DFT results

Ru₂HfSrSi₂ in No. 99, neutral antisite ruthenium on the hafnium sublattice, supercell size: 24 atoms, reference: pure elements; PET-OMAD-S (machine-learned potential); formation enthalpy: 2.49 eV
Pb₂Sr₂O₃S in No. 42, neutral missing sulfur atom, supercell size: 32 atoms, reference: pure elements; DFT (LDA) (remark: doubtful: it includes the strain energy of another functional's geometry); formation enthalpy: 3.33 eV
ordered Sn₀.₅Ge₀.₂₅Si₀.₂₅ in No. 156, neutral missing silicon atom (next to 1 Ge and 3 Sn), supercell size: 32 atoms, reference: pure elements; DFT (LDA) (remark: doubtful: it includes the strain energy of another functional's geometry); formation enthalpy: 1.19 eV
Al₂ScN₃ in No. 71, neutral antisite scandium on the aluminum sublattice, supercell size: 30 atoms, reference: pure elements; LAK (remark: doubtful: it includes the strain energy of another functional's geometry); formation enthalpy: -0.91 eV
silver bifluoride (AgHF₂) in No. 166, neutral missing fluorine atom, supercell size: 52 atoms, reference: pure elements; SevenNet-l3i5+D3(BJ) (machine-learned potential); formation enthalpy: 3.48 eV
Cr3Si-type PtMo₃, neutral missing molybdenum atom, 32-atom simulation cell, Pt-rich chemical potentials; PET-OMat-S (machine-learned potential); formation enthalpy: 2.14 eV
InScYN₃ in No. 156, neutral antisite indium on the scandium sublattice (site 1 of 2), supercell size: 36 atoms, reference: pure elements; DFT (LDA) (remark: doubtful: it includes the strain energy of another functional's geometry); formation enthalpy: 4.67 eV
SnPtMgLi in No. 216, neutral missing platinum atom, supercell size: 32 atoms, reference: pure elements; MACE-MPA-0 (machine-learned potential); formation enthalpy: 2.41 eV
ordered Sn₀.₂₅Ge₀.₇₅ in No. 156, neutral hydrogen at an interstitial site, 36-atom simulation cell, Ge-rich chemical potentials; PET-OMat-S (machine-learned potential); formation enthalpy: 0.73 eV
SnTi₂Pb₃O₉ in No. 6, neutral missing lead atom (site 3 of 3), supercell size: 30 atoms, reference: pure elements; SCAN (remark: doubtful: it includes the strain energy of another functional's geometry); formation enthalpy: 4.61 eV
zirconium triselenide (ZrSe₃) in No. 11, neutral selenium self-interstitial, 32-atom simulation cell, Se-rich chemical potentials; DFT-r2SCAN (remark: doubtful: it includes the strain energy of another functional's geometry); formation enthalpy: 2.32 eV
PbZrBa₂O₆ in No. 225, neutral antisite lead on the barium sublattice, supercell size: 40 atoms, reference: pure elements; DFT-PBEsol; formation enthalpy: 4.53 eV